Simulation summary

Q: What does LDA give for ZrBeSi [P6₃/mmc, #194] (-3% biaxial strain in the (11-20) plane, other dimensions held)?
A: The elastic strain energy is 32.19 meV atom⁻¹ and the average of the two in-plane principal stresses (tension taken as positive) is -13.18 GPa.

Q: What does GFN1-xTB (tight binding) give for TaTi4C5 [R-3m] (+1.5% biaxial strain in the (0001) plane)?
A: The elastic strain energy is 6.871 meV atom⁻¹ and the average of the two in-plane principal stresses (tension taken as positive) is 7.489 GPa.

Task: estimate the PET-OMat-S (machine-learned potential) result for In₅GaN₆ [P3m1, #156] (+3% biaxial strain in the (0001) plane).
Answer: elastic strain energy 19.59 meV atom⁻¹ and average of the two in-plane principal stresses (tension taken as positive) 6.446 GPa

Q: What does MEAM (force field) give for wurtzite AlN [P63mc] (+3.6% uniaxial strain along [11-20])?
A: The elastic strain energy is 4.321 meV atom⁻¹ and the uniaxial stress (+ tensile, − compressive) is 3.249 GPa.

Task: estimate the Stillinger-Weber (force field) result for Cd5S3Se2 [R3m] (+1% biaxial strain in the (0001) plane).
Answer: elastic strain energy 2.038 meV atom⁻¹ and average of the two in-plane principal stresses (tension taken as positive) 1.241 GPa

Task: estimate the Buckingham (force field) result for TiO₂ [Pnma, #62] (-1.5% biaxial strain in the (001) plane) (remark: doubtful: it relaxed to a cell whose proportions differ from the given one's by over 8%).
Answer: elastic strain energy 0.781 meV atom⁻¹ and average of the two in-plane principal stresses (tension taken as positive) -0.648 GPa

Q: What does PET-OMAD-S (machine-learned potential) give for ScGa₃Al₂N₆ [Cm, #8] (-0.75% uniaxial strain along [100])?
A: The elastic strain energy is 0.440 meV atom⁻¹ and the uniaxial stress (+ tensile, − compressive) is -1.631 GPa.

Task: estimate the MACE-MPA-0 (machine-learned potential) result for MnTiO₃ [R3c, #161] (-1.5% biaxial strain in the (0001) plane).
Answer: elastic strain energy 5.290 meV atom⁻¹ and average of the two in-plane principal stresses (tension taken as positive) -4.973 GPa